3 µm thick silicon (doping level 1.5E14/cm³) containing tellurium impurities; PBE plus HSE06's difference at one k-point, with HSE06 band edges; depth of the last level below the conduction band edge 0.210 eV